DFT results

Crystal	Space group	System	Theory	Remark	Result	experimental value
Ba2MgB6O12	No. 148	electrons	r2SCAN with spin–orbit coupling	-	maximum S²σ/τ at 300 K for abs(S) ≥ 100 μV/K 3.1 ×10¹⁰ W/(m K² s); maximum S²σ/τ at 600 K for abs(S) ≥ 100 μV/K 9.1 ×10¹⁰ W/(m K² s)	-
MnGeTeO6	P-31c	at 300 K	r2SCAN+U	-	frequency below which phonons contribute 50% of κL 81 1/cm; frequency below which phonons contribute 90% of κL 209 1/cm	-
MoO3	No. 191	-	HSE06 hybrid DFT	-	ε_inf 8.07; index of refraction 2.84; birefringence Δn 0.183; normal-incidence reflectance below the band gap 0.230; electronic contribution to the polarizability 9.97 Å³ per formula unit	MoO3 (Pnma): electronic permittivity 5.7, refractive index 2.3
LiAlP2S6	No. 15	holes	r2SCAN with spin–orbit coupling	-	Seebeck coefficient (1e+18 cm⁻³ doping, 300 K) 651 μV/K; Seebeck coefficient (1e+19 cm⁻³ doping, 300 K) 453 μV/K; Seebeck coefficient (1e+20 cm⁻³ doping, 300 K) 258 μV/K; Seebeck coefficient (1e+21 cm⁻³ doping, 300 K) 85 μV/K	-
AgGaSiSe4	No. 82	-	r2SCAN meta-GGA	-	n (E ⊥ c) 2.640; refractive index nc (E ∥ c) 2.632	-
CuAu2PS4	P1	at 300 K	r2SCAN meta-GGA	-	a-axis lattice thermal conductivity of a single 100 nm grain 0.46 W/(m·K); lattice thermal conductivity κL of an individual 100 nm crystallite along the b axis 0.56 W/(m·K); phonon thermal conductivity in the c direction inside one 100 nm grain 0.46 W/(m·K)	-
In2Se2S	I41md	-	r2SCAN meta-GGA	-	n (E ⊥ c) 2.235; refractive index nc (E ∥ c) 2.188	-
CdBeSe2	Pna21	-	HSE06 hybrid DFT	-	ε_inf 5.91; index of refraction 2.43; birefringence Δn 0.056; normal-incidence reflectance below the band gap 0.174; electronic contribution to the polarizability 13.2 Å³ per formula unit	-
In2PaBr6	No. 14	-	r2SCAN+rVV10	-	mean In on-site force constant 17 N/m; mean Pa on-site force constant 206 N/m; mean Br on-site force constant 51 N/m	-
NiC2O4	P21/c	at 600 K	r2SCAN+U	-	50% quantile of the κL-weighted phonon frequency distribution for a 100 nm grain size 98 1/cm; 90% quantile of the κL-weighted phonon frequency distribution for a 100 nm grain size 231 1/cm	-
Mg8Mn3O11	No. 166	T/K = 300	r2SCAN+U	-	median mean free path Λ of thermal energy carriers 10 nm; median phonon group velocity (heat-carrying modes) 3.9 km s⁻¹; median phonon lifetime (heat-carrying modes) 2.7 ps	-
Hf2ZrS6	C2/m	at 300 K	r2SCAN+rVV10	-	cubic anharmonic force as a percentage of the harmonic force at classical thermal displacements 17; four-phonon percentage of the total scattering rate of heat-carrying phonons 9; tunnelling contribution as a percentage of thermal conductivity 2	-
NiGa2GeO6	No. 15	T/K = 300	r2SCAN+U	-	a-axis lattice thermal conductivity of a single 100 nm grain 7.1 W/(m·K); lattice thermal conductivity κL of an individual 100 nm crystallite along the b axis 8.7 W/(m·K); phonon thermal conductivity in the c direction inside one 100 nm grain 12 W/(m·K)	-
Ca2Mg2GeSi	No. 99	-	r2SCAN with spin–orbit coupling	The undoped crystal's own electrons and holes change the coefficient by 10 μV/K or more up to 10¹⁸ per cm³ at 300 K, up to 10¹⁹ at 600 K and up to 10²⁰ at 900 K, and the second set's often at heavier doping and lower temperature too. Those values hang on the gap, and on giving electrons and holes the same relaxation time. r2SCAN usually makes a gap too narrow. HSE06 gives these bands a gap of 0.45 eV	carrier concentration n = p in the undoped material at 300 K 1.5e+17 per cm³; carrier concentration n = p in the undoped material at 600 K 7.4e+18 per cm³; carrier concentration n = p in the undoped material at 900 K 3.6e+19 per cm³	-
PbPdO2	No. 74	-	r2SCAN meta-GGA	-	calculated VBM–CBM gap 0.00 eV	-
BaAu2SnSeS3	No. 1	-	r2SCAN and r2SCAN+rVV10	signs depend on the cell's orientation	Pockels tensor component r12 -0.82 pm/V; Pockels tensor component r61 -0.66 pm/V; Pockels tensor component r63 -0.64 pm/V; Pockels tensor component r41 0.58 pm/V; Pockels tensor component r51 -0.26 pm/V; Pockels tensor component r42 0.08 pm/V	-
Sr3Lu4O9	No. 146	electrons	r2SCAN with spin–orbit coupling	-	Seebeck coefficient (1e+18 cm⁻³ doping, 900 K) -529 μV/K; Seebeck coefficient (1e+19 cm⁻³ doping, 900 K) -332 μV/K; Seebeck coefficient (1e+20 cm⁻³ doping, 900 K) -152 μV/K	-
Li6PS5I	No. 9	-	r2SCAN meta-GGA	signs depend on the cell's orientation	piezoelectric charge constant (d11) 8.4 pC/N; piezoelectric charge constant (d12) -6.7 pC/N; piezoelectric charge constant (d13) -2.5 pC/N; piezoelectric charge constant (d15) 7.9 pC/N; piezoelectric charge constant (d24) 10.5 pC/N; piezoelectric charge constant (d26) -16.0 pC/N	-
AuAlTe	C2/m	at 600 K	r2SCAN+rVV10	metallic, and in good metals electrons carry most of the heat; the lattice part leaves out scattering by electrons, so may be too high	phonon thermal conductivity (κph) 2.1 W/(m·K); isotopically pure κph 2.1 W/(m·K); lattice thermal conductivity including grain-boundary scattering (100 nm grains) 1.6 W/(m·K); thermal diffusivity α (lattice only) 1.3 mm²/s; volumetric heat capacity at constant volume 1.67 MJ/(m³ K); heat-capacity-weighted anharmonic linewidth (% of frequency) 3.2	-
LuYO2(O2)	No. 8	-	r2SCAN meta-GGA	signs depend on the cell's orientation	piezoelectric charge constant (d31) -1.7 pC/N; piezoelectric charge constant (d32) 1.1 pC/N; piezoelectric charge constant (d33) 0.4 pC/N; piezoelectric charge constant (d35) -1.0 pC/N	-
Ba3YRhO6	No. 167	holes	r2SCAN with spin–orbit coupling	The holes are so heavy that they may hop rather than move in bands, which the calculation assumes	max. power factor/τ (T = 300 K) 6.6 ×10¹⁰ W/(m K² s); max. power factor/τ (T = 600 K) 7.0 ×10¹⁰ W/(m K² s); max. power factor/τ (T = 900 K) 7.5 ×10¹⁰ W/(m K² s)	-
Ca2CuAlO5	No. 46	T/K = 600	r2SCAN meta-GGA	-	phonon thermal conductivity (κph) 2.5 W/(m·K); isotopically pure κph 2.5 W/(m·K); lattice thermal conductivity including grain-boundary scattering (100 nm grains) 2.2 W/(m·K); thermal diffusivity α (lattice only) 0.75 mm²/s; volumetric heat capacity at constant volume 3.31 MJ/(m³ K); heat-capacity-weighted anharmonic linewidth (% of frequency) 5.9	-
FeV3(PO4)6	No. 146	-	r2SCAN+U and HSE06	-	frequency of the strongest IR mode 886 1/cm; integrated intensity of the strongest infrared absorption band 11752 km/mol; ΣI_IR 74029 km/mol; highest polar LO phonon frequency 1255 1/cm	-
MnFe2Sn3	No. 65	-	r2SCAN meta-GGA	-	mean Mn on-site force constant 143 N/m; mean Fe on-site force constant 128 N/m; mean Sn on-site force constant 121 N/m	-
AgBiOTe	No. 129	-	r2SCAN meta-GGA	-	F_vib including zero-point energy at 50 K 24 meV/atom; F_vib including zero-point energy at 100 K 17 meV/atom; F_vib including zero-point energy at 200 K -11 meV/atom; F_vib including zero-point energy at 298 K -50 meV/atom; F_vib including zero-point energy at 600 K -212 meV/atom; F_vib including zero-point energy at 1000 K -486 meV/atom	-
CuGaSeS	I212121	-	HSE06 with spin–orbit coupling	-	intrinsic a-axis thermopower at 900 K -622 μV/K; intrinsic Sbb(900 K) -613 μV/K; undoped thermopower at 900 K with ∇T along c -625 μV/K	-
C2H4AgN5O5	Cc	-	r2SCAN+rVV10 and r2SCAN	-	dominant Raman mode frequency 132 1/cm; area % of the strongest Raman peak 9; scattering efficiency of the strongest Raman line 81 ×10⁻⁹ per cm per sr; Raman efficiency (total) 900 ×10⁻⁹ per cm per sr; ⟨ε∞⟩ 2.88	-
MnH2CPO6	No. 12	-	r2SCAN+U	-	calculated minimum direct band gap 3.33 eV	-
BaAu2F12	No. 115	electrons	HSE06 with spin–orbit coupling	-	Seebeck coefficient (1e+18 cm⁻³ doping, 600 K) -725 μV/K; Seebeck coefficient (1e+19 cm⁻³ doping, 600 K) -526 μV/K; Seebeck coefficient (1e+20 cm⁻³ doping, 600 K) -330 μV/K; Seebeck coefficient (1e+21 cm⁻³ doping, 600 K) -142 μV/K	-
Zn2MnSe3	Cc	-	r2SCAN and PBEsol+U	-	effective e33 along the optimum direction 0.04 C m⁻²; longitudinal piezoelectric d constant maximised over direction 0.7 pC/N; highest piezoelectric d constant for shear deformation 1.3 pC/N; absolute value of the hydrostatic piezoelectric modulus dh 0.0 pC/N; effective g33 along the optimum direction 8.0 mV m/N; highest electromechanical coupling constant K² (thickness mode) 0.0 %	-
Cs2SeBr4Cl2	No. 139	T/K = 300	r2SCAN+rVV10	-	phononic part of the thermal conductivity for heat flow along the crystallographic a axis 0.58 W/(m·K); b-axis lattice thermal conductivity 0.58 W/(m·K); lattice thermal conductivity along the c axis 0.82 W/(m·K)	-
Rb2PtTe2	Immm	holes	HSE06 with spin–orbit coupling	-	Seebeck coefficient (1e+18 cm⁻³ doping, 600 K) 663 μV/K; Seebeck coefficient (1e+19 cm⁻³ doping, 600 K) 466 μV/K; Seebeck coefficient (1e+20 cm⁻³ doping, 600 K) 276 μV/K; Seebeck coefficient (1e+21 cm⁻³ doping, 600 K) 133 μV/K	-